Simulation summary

| crystal | space group | case | theory | remark | result |
|---|---|---|---|---|---|
| HfSiC2 | Cm | -3% biaxial strain in the (001) plane, other dimensions held | PET-MAD-S 1.6 (machine-learned potential) | - | strain-induced change in total energy 35.43 meV atom⁻¹; mean biaxial stress (tension positive) -16.88 GPa |
| Cd5S2Se2Te | I-4m2 | -0.75% biaxial strain in the (100) plane | DFT-LDA | - | strain-induced change in total energy 0.806 meV atom⁻¹; mean biaxial stress (tension positive) -0.633 GPa |
| SiO2 | C2221 | +1% biaxial strain in the (001) plane | DFT (PBEsol) | - | strain-induced change in total energy 0.618 meV atom⁻¹; mean biaxial stress (tension positive) 0.686 GPa |
| B2 AlNi | - | +4.5% biaxial strain in the (111) plane, other dimensions held | EAM (force field) | - | strain-induced change in total energy 50.20 meV atom⁻¹; mean biaxial stress (tension positive) 14.09 GPa |
| ZrTi3N4 | Cmmm | +3% uniaxial strain along [100], other dimensions held | CHGNet 0.3.0 (machine-learned potential) | - | strain-induced change in total energy 8.709 meV atom⁻¹; σ (uniaxial, tension positive) 9.065 GPa |
| InGaTe2 | I4/mcm | +3.6% biaxial strain in the (001) plane, other dimensions held | r2SCAN meta-GGA | - | strain-induced change in total energy 11.38 meV atom⁻¹; mean biaxial stress (tension positive) 1.574 GPa |
| SiTi | Fm-3m | -1.5% biaxial strain in the (001) plane, other dimensions held | DFT (PBEsol) | doubtful: it includes the strain energy of another functional's geometry | strain-induced change in total energy -5.204 meV atom⁻¹ |
| ZrSn3S8 | - | 2D sheet, +1.2% biaxial strain in its plane | PET-MAD-S 1.6 (machine-learned potential) | - | strain-induced change in total energy 3.185 meV atom⁻¹; avg. in-plane σ2D (tension > 0) 1.061 N/m |
| SnSi3O8 | Cmmm | -1% biaxial strain in the (001) plane | rigid-ion Morse (force field) | - | strain-induced change in total energy 2.772 meV atom⁻¹; mean biaxial stress (tension positive) -4.913 GPa |
| WMoO6 | Cmcm | -4.5% biaxial strain in the (001) plane, other dimensions held | DFT-LDA | - | strain-induced change in total energy 102.5 meV atom⁻¹; mean biaxial stress (tension positive) -29.76 GPa |
| Ba2ZrTiO6 | P4/mmm | -1% uniaxial strain along [110] | DFT (PBE) | - | strain-induced change in total energy 1.168 meV atom⁻¹; σ (uniaxial, tension positive) -2.466 GPa |
| BaSrZr2O6 | Pmm2 | -0.75% biaxial strain in the (001) plane | MACE-MPA-0 (machine-learned potential) | - | strain-induced change in total energy 1.635 meV atom⁻¹; mean biaxial stress (tension positive) -2.305 GPa |
| CdHgZnS3 | P3m1 | -1.2% biaxial strain in the (0001) plane | SevenNet-0 (machine-learned potential) | - | strain-induced change in total energy 2.066 meV atom⁻¹; mean biaxial stress (tension positive) -1.141 GPa |
| wurtzite GaP | P63mc | +4.5% biaxial strain in the (11-20) plane, other dimensions held | PET-MAD-S 1.6 (machine-learned potential) | - | strain-induced change in total energy 46.10 meV atom⁻¹; mean biaxial stress (tension positive) 7.403 GPa |
| WS2 | P63/mmc | -0.8% biaxial strain in the (0001) plane | PBE+D3(BJ) | - | strain-induced change in total energy 2.224 meV atom⁻¹; mean biaxial stress (tension positive) -2.482 GPa |
| WMo2 | P-3m1 | -2.4% uniaxial strain along [0001] | PET-OMAD-S (machine-learned potential) | - | strain-induced change in total energy 7.412 meV atom⁻¹; σ (uniaxial, tension positive) -6.699 GPa |
| YPtBi | F-43m | -4.5% biaxial strain in the (111) plane | PET-OMat-S (machine-learned potential) | - | strain-induced change in total energy 56.89 meV atom⁻¹; mean biaxial stress (tension positive) -8.335 GPa |
| Ni2SiGe | Pmc21 | -2.25% uniaxial strain along [010], other dimensions held | MACE-MPA-0 (machine-learned potential) | - | strain-induced change in total energy 4.168 meV atom⁻¹; σ (uniaxial, tension positive) -4.684 GPa |
| Sn2Ge3Si3 | Cm | +2% uniaxial strain along [100], other dimensions held | GFN1-xTB (tight binding) | - | strain-induced change in total energy 3.907 meV atom⁻¹; σ (uniaxial, tension positive) 2.422 GPa |
| Pt4GeSi3 | Cm | +6.75% shear strain between [100] and [001] | PET-OMat-S (machine-learned potential) | - | strain-induced change in total energy 19.75 meV atom⁻¹; shear stress τ 5.841 GPa |
| SnGe | P3m1 | +1% biaxial strain in the (0001) plane | PET-OMAD-S (machine-learned potential) | - | strain-induced change in total energy 1.661 meV atom⁻¹; mean biaxial stress (tension positive) 0.923 GPa |
| In3AlAs4 | R3m | -1.5% biaxial strain in the (0001) plane | DFT (PBE) | - | strain-induced change in total energy 4.586 meV atom⁻¹; mean biaxial stress (tension positive) -1.780 GPa |
| TaNb5Mo6Al4 | C2 | +1.2% biaxial strain in the (001) plane | r2SCAN meta-GGA | - | strain-induced change in total energy 5.548 meV atom⁻¹; mean biaxial stress (tension positive) 4.736 GPa |
| HfZr3O8 | P-4m2 | -1.6% uniaxial strain along [001] | MACE-MPA-0 (machine-learned potential) | - | strain-induced change in total energy 2.587 meV atom⁻¹; σ (uniaxial, tension positive) -4.560 GPa |